Relaxed structures from a DFT study of these cases:
- a regular C-C bond with added F near the interface of SiO2 on the polar faces of 4H-SiC (model 4)
- a regular C-C bond near the interface of SiO2 on the polar faces of 4H-SiC (model 4)

They can include metastable forms and reference structures, such as a clean host or a free molecule. Learned potentials proposed many of the starting structures, and made any amorphous part.

A periodic cell (C92FH8O62Si118, net moment 1 μB), relaxed in r2SCAN:
281
Lattice="11.0972 0 0 -0.4268 11.089 0 -0.2095 -0.4619 25.8273" pbc="T T T"
C 8.883 4.12 0.643
C 10.212 9.214 0.553
C 1.644 0.393 0.709
C 9.736 1.122 0.717
C 6.71 1.916 0.685
C 0.76 3.329 0.71
C 7.175 9.961 0.687
C 4.18 10.666 0.741
C 3.767 2.574 0.828
C 5.919 4.715 0.808
C 2.945 5.534 0.777
C -0.045 6.279 0.76
C 8.044 7.031 0.788
C 5.07 7.736 0.826
C 2.182 8.561 0.763
Si 6.315 0.151 1.255
Si 0.349 1.607 1.343
Si 8.449 2.371 1.296
Si 10.592 4.569 1.34
Si 1.678 6.788 1.303
Si 9.767 7.52 1.307
Si 0.803 9.747 1.308
Si 8.919 10.458 1.257
Si 3.348 0.841 1.375
Si 2.477 3.817 1.355
Si 7.626 5.304 1.37
Si 4.643 6.006 1.361
Si 6.769 8.237 1.384
Si 5.444 3.056 1.515
Si 3.841 8.972 1.514
C 6.349 0.129 3.196
C 0.362 1.599 3.233
C 8.469 2.35 3.211
C 10.601 4.558 3.235
C 1.661 6.792 3.219
C 9.762 7.526 3.216
C 0.794 9.727 3.213
C 8.911 10.462 3.182
C 3.354 0.848 3.266
C 5.476 3.06 3.349
C 2.489 3.814 3.255
C 7.622 5.295 3.261
C 4.654 6.018 3.264
C 6.775 8.257 3.267
C 3.809 8.988 3.348
Si 9.749 1.104 3.839
Si -0.055 6.293 3.845
Si 10.183 9.241 3.848
Si 7.202 9.986 3.847
Si 1.641 0.364 3.866
Si 6.778 1.833 3.886
Si 3.758 2.575 3.911
Si 0.781 3.325 3.868
Si 8.901 4.063 3.871
Si 5.923 4.799 3.911
Si 2.93 5.543 3.864
Si 8.06 7.025 3.872
Si 5.085 7.744 3.914
Si 2.074 8.501 3.881
Si 4.229 10.728 3.896
C 9.749 1.104 5.74
C -0.062 6.287 5.738
C 10.181 9.246 5.742
C 7.2 9.986 5.748
C 1.644 0.369 5.756
C 6.776 1.837 5.778
C 3.772 2.58 5.787
C 0.782 3.322 5.754
C 8.9 4.058 5.759
C 5.921 4.8 5.787
C 2.927 5.545 5.752
C 8.052 7.021 5.762
C 5.074 7.755 5.787
C 2.069 8.507 5.763
C 4.223 10.728 5.779
Si 8.054 0.61 6.404
Si 5.066 1.356 6.421
Si 2.064 2.098 6.399
Si 10.175 2.825 6.391
Si 7.201 3.564 6.41
Si 4.205 4.309 6.396
Si 1.214 5.052 6.372
Si 9.33 5.784 6.383
Si 6.345 6.523 6.411
Si 3.355 7.271 6.388
Si 0.361 8.012 6.383
Si 8.476 8.75 6.384
Si 5.5 9.489 6.406
Si 2.506 10.233 6.392
Si 10.606 10.97 6.384
C -0.057 -0.111 8.281
C 8.052 0.609 8.304
C 5.064 1.355 8.323
C 2.066 2.111 8.289
C 10.17 2.824 8.292
C 7.198 3.563 8.309
C 4.205 4.307 8.28
C 1.212 5.053 8.255
C 9.323 5.782 8.275
C 6.332 6.519 8.298
C 3.354 7.275 8.273
C 0.361 8.014 8.277
C 8.475 8.747 8.28
C 5.499 9.487 8.307
C 2.51 10.239 8.284
Si 1.658 0.389 8.903
Si 9.753 1.099 8.939
Si 6.778 1.84 8.947
Si 3.775 2.593 8.927
Si 0.773 3.341 8.906
Si 8.905 4.062 8.932
Si 5.907 4.788 8.92
Si 2.922 5.544 8.874
Si -0.066 6.277 8.884
Si 8.038 7.014 8.896
Si 5.057 7.761 8.92
Si 2.077 8.511 8.891
Si 10.181 9.256 8.898
Si 7.209 9.977 8.937
Si 4.216 10.711 8.942
C 2.917 5.544 10.732
C 1.673 0.407 10.781
C 9.754 1.094 10.847
C 6.782 1.833 10.846
C 3.766 2.6 10.827
C 0.755 3.355 10.789
C 8.901 4.067 10.837
C 5.894 4.773 10.811
C -0.067 6.282 10.757
C 8.03 7.009 10.765
C 5.054 7.756 10.815
C 2.076 8.516 10.766
C 10.19 9.265 10.779
C 7.216 9.972 10.84
C 4.223 10.7 10.848
Si 1.646 6.781 11.347
Si 9.751 7.524 11.335
Si 0.372 1.625 11.418
Si 2.453 3.849 11.404
Si 7.592 5.285 11.427
Si 4.606 6.018 11.401
Si 6.773 8.245 11.434
Si 0.814 9.775 11.376
Si 6.367 0.104 11.489
Si 3.388 0.875 11.45
Si 8.493 2.344 11.492
Si 5.475 3.039 11.464
Si 10.594 4.6 11.491
Si 3.76 8.965 11.479
Si 8.919 10.449 11.517
C 1.646 6.801 13.184
C 9.729 7.541 13.152
C 0.857 9.858 13.223
C 0.384 1.649 13.278
C 2.32 3.96 13.255
C 7.523 5.264 13.31
C 4.571 5.993 13.272
C 6.778 8.227 13.326
C 6.392 0.08 13.394
C 3.517 0.912 13.383
C 8.526 2.349 13.414
C 5.438 2.909 13.4
C 3.749 8.913 13.446
C 10.554 4.662 13.499
C 8.937 10.42 13.546
H 3.082 3.245 13.62
Si 8.089 7.004 13.829
Si 1.711 0.468 13.9
C 4.231 2.14 13.925
Si 5.781 4.738 13.928
Si 2.85 5.588 13.875
Si -0.029 6.52 13.94
Si 5.093 7.665 13.931
Si 1.887 8.475 13.945
Si 10.352 9.133 13.945
Si 9.824 1.105 14.007
Si 6.852 1.799 14.029
Si 0.733 3.372 13.972
Si 8.823 4.124 14.03
Si 4.253 10.63 13.985
Si 7.171 9.908 14.078
C 0.368 8.047 15.168
F 4.056 2.293 15.28
O 8.431 6.961 15.44
O 1.541 0.525 15.541
O 2.792 5.526 15.507
O 5.371 7.484 15.549
O 10.079 1.192 15.641
O 0.807 3.09 15.612
O 5.624 4.881 15.551
O 4.282 10.534 15.621
O 7.015 1.868 15.655
O 8.573 4.335 15.661
O 6.818 9.83 15.712
Si 0.475 1.59 16.189
H 0.344 8.107 16.25
Si 8.441 5.733 16.504
Si 5.592 6.195 16.526
Si 5.49 10.151 16.635
Si 2.889 5.499 17.116
Si 6.762 1.81 17.248
O 7.029 6.015 17.308
O 9.77 5.732 17.411
O 4.289 6.276 17.492
O 6.238 0.33 17.573
O 5.604 2.865 17.607
O 1.432 6.077 17.558
O 0.566 1.504 17.777
O 3.222 4.088 17.844
O 4.927 9.139 17.793
O 8.061 1.958 18.221
Si -0.038 6.206 18.246
Si 4.489 3.423 18.626
O -0.359 7.768 18.569
O 10.509 10.394 19.128
Si 0.251 0.888 19.233
Si 4.593 9.601 19.326
O 3.937 -0.288 19.436
O 3.77 2.268 19.452
O 0.023 5.249 19.572
Si -0.016 8.96 19.61
O 5.372 4.324 19.674
O 1.587 9.002 19.749
O 10.136 1.783 19.848
Si 8.515 1.962 19.791
O 5.951 10.015 20.039
O 1.606 0.935 20.119
Si 3.225 0.958 20.171
O 2.243 6.465 20.239
O 4.032 8.355 20.207
O 7.913 3.379 20.356
Si 2.526 8.019 20.627
O 7.97 0.767 20.757
Si 6.435 3.893 20.835
Si 1.072 5.458 20.768
O 8.254 9.274 20.938
O 10.581 8.498 21.083
Si 7.074 10.352 21.104
O 1.798 4.153 21.406
O 5.811 2.601 21.578
O 3.67 1.07 21.739
O 8.583 6.749 21.719
Si 9.16 8.26 21.794
O 6.55 5.14 21.858
O 0.389 6.181 22.047
O 2.14 8.216 22.206
Si 4.581 2.159 22.505
O 6.569 10.079 22.623
Si 7.493 6.104 22.739
O 3.787 3.504 22.937
Si 2.447 4.369 22.897
Si 1.392 7.026 23.035
O 2.618 5.951 23.297
O 6.638 7.376 23.367
O 9.193 8.561 23.402
Si 6.253 8.942 23.738
O 5.209 1.543 23.876
O 8.236 5.175 23.884
O 7.656 2.549 24.048
O 4.645 9.034 23.951
O 2.972 -0.342 24.142
O 0.996 1.435 24.108
O 10.124 3.259 24.092
O 1.48 3.928 24.09
O -0.018 10.062 24.074
O 0.337 7.47 24.184
Si 10.376 8.682 24.515
Si 8.653 3.733 24.576
Si 1.474 0.007 24.679
Si 0.475 2.849 24.691
Si 6.271 2.277 24.857
Si 3.469 9.628 24.875
O 7.046 9.45 25.06
O 5.739 3.837 25.216
O 2.458 8.33 25.202
H 9.533 0.67 25.444
H 2.772 5.081 25.514
H -0.259 5.8 25.493
H 7.793 6.571 25.524
H 3.623 2.124 25.562
H 4.802 7.28 25.561

A periodic cell (C92FH8O62Si118, charge +1), relaxed in r2SCAN:
281
Lattice="11.0972 0 0 -0.4268 11.089 0 -0.2095 -0.4619 25.8273" pbc="T T T"
C 8.887 4.121 0.642
C 10.216 9.214 0.553
C 1.645 0.393 0.706
C 9.74 1.124 0.715
C 6.716 1.918 0.688
C 0.763 3.329 0.709
C 7.177 9.965 0.676
C 4.181 10.667 0.737
C 3.771 2.576 0.825
C 5.924 4.717 0.806
C 2.948 5.536 0.774
C -0.042 6.28 0.759
C 8.049 7.033 0.786
C 5.073 7.738 0.821
C 2.183 8.562 0.763
Si 6.317 0.153 1.248
Si 8.922 10.46 1.248
Si 0.353 1.609 1.339
Si 8.454 2.373 1.292
Si 2.481 3.819 1.348
Si 10.596 4.57 1.336
Si 1.682 6.79 1.299
Si 9.772 7.521 1.305
Si 0.806 9.749 1.306
Si 3.35 0.843 1.367
Si 7.631 5.306 1.366
Si 4.647 6.008 1.354
Si 6.773 8.24 1.374
Si 5.448 3.058 1.51
Si 3.843 8.973 1.507
C 6.354 0.131 3.192
C 0.368 1.602 3.232
C 8.477 2.353 3.209
C 10.607 4.562 3.234
C 1.666 6.795 3.217
C 9.769 7.528 3.216
C 0.799 9.73 3.213
C 8.916 10.465 3.179
C 3.358 0.85 3.261
C 5.482 3.063 3.346
C 2.494 3.817 3.252
C 7.63 5.298 3.26
C 4.66 6.021 3.26
C 6.781 8.26 3.261
C 3.814 8.989 3.344
Si 9.756 1.108 3.833
Si -0.048 6.296 3.841
Si 10.188 9.244 3.842
Si 7.207 9.99 3.838
Si 1.647 0.367 3.859
Si 6.786 1.837 3.875
Si 3.764 2.577 3.901
Si 0.788 3.329 3.861
Si 8.909 4.066 3.866
Si 5.931 4.803 3.901
Si 2.936 5.547 3.856
Si 8.067 7.029 3.865
Si 5.09 7.746 3.904
Si 2.08 8.503 3.875
Si 4.233 10.73 3.884
C 9.759 1.11 5.741
C 2.935 5.55 5.749
C -0.053 6.29 5.741
C 10.189 9.249 5.742
C 7.207 9.99 5.744
C 1.651 0.371 5.754
C 6.788 1.843 5.768
C 3.781 2.583 5.78
C 0.792 3.327 5.753
C 8.912 4.061 5.761
C 5.933 4.805 5.78
C 8.062 7.026 5.759
C 5.08 7.76 5.782
C 2.076 8.509 5.763
C 4.227 10.728 5.771
Si 8.063 0.615 6.393
Si 5.079 1.355 6.396
Si 2.071 2.101 6.386
Si 10.189 2.83 6.39
Si 7.212 3.569 6.398
Si 4.217 4.315 6.377
Si 1.224 5.054 6.368
Si 9.339 5.789 6.378
Si 6.354 6.53 6.399
Si 3.363 7.275 6.381
Si 0.368 8.015 6.379
Si 8.483 8.756 6.376
Si 5.506 9.493 6.394
Si 2.512 10.236 6.386
Si 10.613 10.973 6.376
C -0.054 -0.108 8.28
C 8.063 0.617 8.299
C 5.086 1.349 8.293
C 2.078 2.112 8.282
C 10.193 2.83 8.308
C 7.213 3.57 8.304
C 4.222 4.313 8.262
C 1.227 5.055 8.264
C 9.334 5.788 8.279
C 6.343 6.532 8.29
C 3.362 7.278 8.275
C 0.367 8.017 8.282
C 8.48 8.757 8.278
C 5.504 9.495 8.3
C 2.512 10.24 8.287
Si 1.657 0.392 8.893
Si 9.759 1.103 8.932
Si 6.789 1.847 8.926
Si 3.804 2.585 8.866
Si 0.802 3.344 8.913
Si 8.92 4.068 8.926
Si 5.922 4.802 8.896
Si 2.942 5.544 8.863
Si -0.055 6.28 8.881
Si 8.047 7.026 8.886
Si 5.065 7.772 8.909
Si 2.083 8.51 8.892
Si 10.185 9.26 8.892
Si 7.211 9.987 8.926
Si 4.22 10.718 8.926
C 3.821 2.576 10.735
C 2.948 5.536 10.736
C 1.66 0.413 10.781
C 6.792 1.847 10.832
C 0.812 3.357 10.847
C 8.924 4.071 10.845
C 5.915 4.798 10.788
C -0.052 6.28 10.768
C 8.041 7.026 10.763
C 5.059 7.777 10.811
C 2.079 8.507 10.78
C 10.19 9.268 10.78
C 7.209 9.989 10.836
C 4.216 10.714 10.841
C 9.751 1.102 10.852
Si 2.577 3.804 11.345
Si 9.761 7.527 11.334
Si 3.377 0.891 11.415
Si 0.359 1.624 11.419
Si 5.497 3.067 11.416
Si 7.611 5.304 11.406
Si 4.632 6.044 11.387
Si 1.666 6.759 11.358
Si 6.775 8.263 11.428
Si 0.811 9.772 11.371
Si 6.354 0.126 11.477
Si 8.487 2.35 11.489
Si 10.622 4.598 11.479
Si 3.762 8.986 11.476
Si 8.909 10.45 11.507
C 2.863 3.694 13.24
C 1.686 6.696 13.21
C 9.751 7.532 13.157
C 0.85 9.844 13.224
C 3.422 1.065 13.34
C 0.294 1.62 13.306
C 5.368 3.015 13.347
C 7.544 5.303 13.29
C 4.599 6.048 13.264
C 6.772 8.251 13.324
C 6.346 0.126 13.382
C 8.46 2.359 13.431
H 1.944 3.149 13.523
C 10.563 4.671 13.52
C 3.732 8.987 13.454
C 8.897 10.397 13.537
C 3.894 2.588 13.745
Si 8.095 7.036 13.833
Si 1.679 0.466 13.902
Si 5.809 4.799 13.899
Si 2.949 5.497 13.897
Si 5.085 7.723 13.936
Si 1.906 8.449 13.94
Si 9.715 1.051 14.032
Si 6.738 1.849 14.03
Si 8.764 4.134 14.039
Si -0.006 6.528 13.971
Si 10.347 9.127 13.952
Si 4.192 10.761 13.981
Si 0.36 3.244 14.143
Si 7.115 9.933 14.075
F 3.819 2.609 15.145
C 0.382 8.044 15.171
O 8.425 6.977 15.443
O 1.502 0.513 15.545
O 5.647 4.918 15.521
O 2.759 5.4 15.508
O 5.344 7.512 15.55
O 4.227 10.663 15.616
O 10.007 1.087 15.667
O 6.932 1.914 15.651
O 0.62 3.033 15.719
O 8.546 4.353 15.661
O 6.741 9.866 15.698
Si 0.389 1.468 16.257
H 0.391 8.1 16.253
Si 8.419 5.754 16.517
Si 5.575 6.216 16.517
Si 5.421 10.211 16.63
Si 2.857 5.472 17.128
Si 6.713 1.848 17.256
O 7.006 6.043 17.31
O 9.752 5.72 17.41
O 1.398 6.073 17.524
O 4.255 6.266 17.457
O 6.212 0.362 17.585
O 5.54 2.891 17.603
O 0.524 1.408 17.823
O 4.841 9.179 17.755
O 3.167 4.091 17.906
O 8.028 2.003 18.206
Si -0.057 6.187 18.257
O -0.387 7.744 18.583
Si 4.446 3.418 18.665
O 10.464 10.357 19.185
Si 0.21 0.842 19.307
Si 4.57 9.581 19.322
O 3.93 -0.302 19.494
O 3.735 2.242 19.464
O 0.021 5.211 19.564
Si -0.036 8.923 19.638
O 5.338 4.315 19.701
O 1.568 8.979 19.737
Si 8.472 1.963 19.788
O 10.093 1.763 19.866
O 5.969 9.927 19.99
O 1.577 0.907 20.163
Si 3.201 0.942 20.213
O 2.221 6.442 20.216
O 4.014 8.317 20.173
O 7.887 3.378 20.364
Si 2.511 7.992 20.611
O 7.899 0.753 20.712
Si 1.068 5.426 20.767
Si 6.411 3.886 20.858
O 8.278 9.293 20.95
O 10.581 8.451 21.109
Si 7.055 10.326 21.079
O 1.81 4.132 21.406
O 5.797 2.582 21.585
O 8.552 6.749 21.719
O 3.644 1.074 21.774
Si 9.148 8.25 21.811
O 6.526 5.131 21.879
O 0.385 6.148 22.045
O 2.131 8.195 22.188
Si 4.574 2.153 22.528
O 6.536 10.06 22.594
Si 7.474 6.101 22.75
Si 2.451 4.363 22.901
O 3.797 3.509 22.954
Si 1.384 7.01 23.026
O 2.617 5.947 23.292
O 6.623 7.371 23.381
O 9.181 8.547 23.417
Si 6.237 8.94 23.733
O 5.211 1.535 23.891
O 8.231 5.175 23.888
O 4.631 9.029 23.947
O 7.66 2.547 24.046
O 2.966 -0.341 24.139
O 0.983 1.43 24.105
O 10.126 3.267 24.088
O 1.485 3.923 24.092
O -0.021 10.055 24.07
O 0.334 7.462 24.174
Si 10.377 8.675 24.515
Si 8.654 3.734 24.573
Si 1.468 0.004 24.675
Si 0.473 2.848 24.689
Si 6.279 2.276 24.86
Si 3.463 9.629 24.872
O 7.034 9.469 25.048
O 5.748 3.837 25.215
O 2.451 8.333 25.201
H 9.538 0.674 25.442
H 2.774 5.085 25.511
H -0.255 5.801 25.492
H 7.803 6.572 25.523
H 3.627 2.127 25.559
H 4.804 7.282 25.555

A periodic cell (C92FH8O62Si118, charge -1), relaxed in r2SCAN:
281
Lattice="11.0972 0 0 -0.4268 11.089 0 -0.2095 -0.4619 25.8273" pbc="T T T"
C 10.202 9.207 0.547
C 8.877 4.111 0.639
C 1.637 0.385 0.7
C 9.728 1.114 0.711
C 6.703 1.908 0.679
C 0.754 3.322 0.698
C 7.169 9.951 0.696
C 4.172 10.658 0.733
C 3.76 2.567 0.818
C 5.912 4.707 0.8
C 2.937 5.527 0.767
C -0.054 6.271 0.753
C 8.035 7.025 0.784
C 5.063 7.729 0.82
C 2.175 8.553 0.755
Si 6.307 0.144 1.254
Si 0.342 1.601 1.336
Si 8.441 2.364 1.294
Si 2.47 3.81 1.348
Si 10.585 4.561 1.335
Si 1.669 6.78 1.298
Si 9.759 7.514 1.303
Si 0.795 9.739 1.303
Si 8.912 10.452 1.26
Si 3.34 0.834 1.369
Si 7.618 5.297 1.365
Si 4.635 5.999 1.356
Si 6.761 8.229 1.388
Si 5.436 3.049 1.508
Si 3.833 8.964 1.508
C 6.339 0.124 3.19
C 0.353 1.594 3.223
C 8.46 2.344 3.204
C 2.48 3.808 3.245
C 10.592 4.553 3.226
C 1.652 6.786 3.21
C 9.754 7.521 3.209
C 0.785 9.721 3.205
C 8.903 10.458 3.179
C 3.344 0.842 3.256
C 5.467 3.055 3.34
C 7.614 5.29 3.253
C 4.645 6.013 3.255
C 6.765 8.251 3.265
C 3.8 8.982 3.339
Si 9.74 1.101 3.838
Si -0.064 6.287 3.842
Si 10.174 9.235 3.846
Si 7.192 9.982 3.846
Si 1.631 0.359 3.86
Si 6.769 1.829 3.882
Si 3.749 2.57 3.905
Si 0.772 3.321 3.863
Si 8.893 4.057 3.868
Si 5.915 4.794 3.906
Si 2.921 5.538 3.858
Si 8.052 7.02 3.871
Si 5.074 7.739 3.912
Si 2.065 8.495 3.877
Si 4.218 10.723 3.891
C 1.632 0.364 5.745
C 9.739 1.102 5.733
C 0.773 3.319 5.744
C 2.918 5.541 5.741
C -0.071 6.282 5.73
C 10.171 9.242 5.734
C 7.188 9.984 5.74
C 6.768 1.836 5.766
C 3.763 2.576 5.773
C 8.892 4.054 5.752
C 5.914 4.797 5.775
C 8.044 7.018 5.753
C 5.062 7.753 5.778
C 2.059 8.502 5.754
C 4.211 10.723 5.767
Si 8.042 0.61 6.404
Si 5.058 1.351 6.412
Si 2.053 2.094 6.39
Si 10.167 2.823 6.393
Si 7.192 3.561 6.409
Si 4.198 4.306 6.386
Si 1.206 5.046 6.369
Si 9.321 5.781 6.382
Si 6.336 6.522 6.405
Si 3.344 7.266 6.386
Si 0.35 8.008 6.38
Si 8.464 8.749 6.381
Si 5.487 9.488 6.404
Si 2.495 10.229 6.388
Si 10.593 10.967 6.38
C 1.205 5.048 8.248
C 11.021 -0.112 8.269
C 8.037 0.613 8.297
C 5.058 1.35 8.299
C 2.056 2.106 8.27
C 10.165 2.823 8.29
C 7.19 3.563 8.301
C 4.2 4.304 8.261
C 9.313 5.781 8.268
C 6.322 6.525 8.282
C 3.342 7.269 8.265
C 0.347 8.011 8.267
C 8.458 8.751 8.27
C 5.484 9.491 8.298
C 2.496 10.234 8.274
Si 1.639 0.385 8.893
Si 9.734 1.1 8.944
Si 3.771 2.584 8.899
Si 0.772 3.335 8.909
Si 8.897 4.06 8.938
Si 5.9 4.795 8.911
Si 2.918 5.533 8.872
Si -0.074 6.273 8.881
Si 8.027 7.018 8.89
Si 5.045 7.766 8.916
Si 2.064 8.504 8.889
Si 10.163 9.256 8.893
Si 7.191 9.984 8.941
Si 4.2 10.716 8.944
Si 6.761 1.843 8.954
C 2.92 5.524 10.73
C -0.071 6.274 10.747
C 1.643 0.4 10.755
C 9.724 1.1 10.843
C 6.757 1.845 10.843
C 3.772 2.582 10.763
C 0.766 3.346 10.794
C 8.898 4.066 10.835
C 5.892 4.792 10.784
C 8.019 7.019 10.753
C 5.039 7.771 10.8
C 2.061 8.503 10.756
C 10.167 9.263 10.765
C 7.191 9.988 10.835
C 4.198 10.712 10.841
Si 1.647 6.758 11.343
Si 9.743 7.519 11.324
Si 3.352 0.883 11.443
Si 0.344 1.613 11.412
Si 2.497 3.799 11.391
Si 7.593 5.292 11.417
Si 4.609 6.035 11.389
Si 6.757 8.26 11.427
Si 0.793 9.764 11.355
Si 6.336 0.125 11.514
Si 8.45 2.348 11.525
Si 5.455 3.065 11.46
Si 10.602 4.587 11.489
Si 3.741 8.986 11.48
Si 8.896 10.455 11.52
C 9.738 7.519 13.138
C 1.678 6.708 13.181
C 0.833 9.814 13.195
C 0.327 1.621 13.266
C 2.589 3.698 13.274
C 7.554 5.285 13.298
C 4.585 6.046 13.258
C 6.765 8.248 13.312
C 6.343 0.103 13.399
C 3.375 1.046 13.351
C 8.415 2.36 13.428
C 5.275 3.049 13.352
C 3.714 8.987 13.419
C 10.628 4.617 13.484
C 8.911 10.422 13.539
C 3.719 2.63 13.746
Si 2.915 5.476 13.848
Si 8.084 7.025 13.815
Si 1.655 0.436 13.86
Si 0.834 3.3 13.943
Si 5.795 4.784 13.885
Si -0.012 6.485 13.924
Si 5.063 7.731 13.918
Si 1.901 8.44 13.911
Si 10.338 9.116 13.934
Si 9.739 1.132 14.009
Si 8.839 4.102 14.019
Si 7.131 9.94 14.062
Si 4.185 10.774 14.064
Si 6.594 1.832 14.221
H 3.68 2.663 14.828
C 0.377 8.02 15.142
F 5.205 1.396 15.255
O 8.42 7.027 15.43
O 1.51 0.461 15.515
O 5.654 4.91 15.521
O 2.815 5.431 15.485
O 5.362 7.512 15.536
O 10.071 1.199 15.636
O 0.88 3.038 15.592
O 8.654 4.412 15.645
O 4.184 10.222 15.644
O 7.363 2.001 15.734
O 6.811 9.841 15.701
Si 0.475 1.552 16.16
H 0.383 8.084 16.223
Si 8.466 5.793 16.483
Si 5.614 6.22 16.494
Si 5.467 10.102 16.62
Si 2.925 5.472 17.089
Si 6.83 1.796 17.24
O 7.047 6.048 17.29
O 9.781 5.818 17.421
O 6.198 0.34 17.486
O 1.472 6.063 17.536
O 4.306 6.274 17.464
O 5.679 2.881 17.598
O 0.573 1.49 17.755
O 3.274 4.074 17.839
O 5.031 9.116 17.868
Si 0.006 6.243 18.222
O 8.048 1.855 18.334
Si 4.558 3.423 18.608
O -0.258 7.813 18.559
Si 0.277 0.916 19.226
O -0.569 10.421 19.164
Si 4.632 9.651 19.349
O 3.929 -0.276 19.373
O 3.842 2.281 19.459
O 0.064 5.298 19.56
Si 0.018 8.989 19.63
O 5.425 4.329 19.672
O 1.611 9.065 19.837
O 10.188 1.823 19.868
Si 8.56 1.95 19.863
O 1.64 0.983 20.096
Si 3.257 0.97 20.139
O 5.928 10.201 20.096
O 2.286 6.523 20.252
O 4.076 8.433 20.284
O 7.955 3.376 20.411
Si 2.567 8.069 20.676
Si 6.463 3.885 20.845
Si 1.113 5.502 20.753
O 8.101 0.769 20.895
O 8.19 9.216 20.93
O 10.56 8.501 21.075
Si 7.095 10.377 21.151
O 1.833 4.188 21.381
O 5.829 2.592 21.581
O 3.697 1.047 21.715
O 8.595 6.721 21.73
Si 9.145 8.243 21.785
O 6.548 5.128 21.879
O 0.419 6.202 22.04
O 2.169 8.227 22.258
Si 4.59 2.143 22.49
Si 7.496 6.091 22.748
O 6.589 10.079 22.662
O 3.784 3.483 22.927
Si 2.455 4.366 22.885
Si 1.409 7.027 23.057
O 2.628 5.942 23.317
O 6.641 7.364 23.372
O 9.186 8.557 23.392
Si 6.256 8.927 23.75
O 5.207 1.53 23.869
O 8.239 5.166 23.896
O 7.65 2.54 24.045
O 4.647 9.022 23.953
O 2.968 -0.351 24.135
O 0.991 1.423 24.1
O 10.116 3.243 24.086
O 1.469 3.914 24.058
O -0.02 10.05 24.066
O 0.327 7.458 24.189
Si 10.367 8.673 24.509
Si 8.649 3.72 24.577
Si 1.47 -0.004 24.673
Si 0.471 2.839 24.68
Si 6.264 2.267 24.852
Si 3.466 9.619 24.869
O 7.049 9.424 25.074
O 5.73 3.828 25.207
O 2.451 8.32 25.192
H 9.522 0.66 25.438
H 2.764 5.075 25.505
H -0.27 5.792 25.486
H 7.781 6.569 25.521
H 3.616 2.117 25.552
H 4.8 7.274 25.555
